Simulation summary

Sc3TaO (Pm-3m) by PBEsol => N(E) within ~0.2 eV of EF 1.226 states/eV per atom, Voigt–Reuss–Hill shear modulus 57.95 GPa, aggregate Young's modulus Y (VRH) 149.1 GPa, C11 170.2 GPa, C12 89.73 GPa, C44 74.00 GPa
CuAuSn (R-3m), on the lattice of CuInSn by HSE03 => N(E) within ~0.2 eV of EF 0.317 states/eV per atom
Cd₂SnPbGe₂P₂As₂ (No. 1), biaxially strained by +1.6% in the (100) plane by r2SCAN => N(E) within ~0.2 eV of EF 0.074 states/eV per atom, E_strain 3.655 meV atom⁻¹, average in-plane stress (σxx + σyy)/2 (tensile > 0) 1.432 GPa
Ba₃LaO₄ (No. 12), biaxially strained by -4.5% in the (001) plane by HSE06 => N(E) within ~0.2 eV of EF 0.214 states/eV per atom, E_strain 44.26 meV atom⁻¹, average in-plane stress (σxx + σyy)/2 (tensile > 0) -8.458 GPa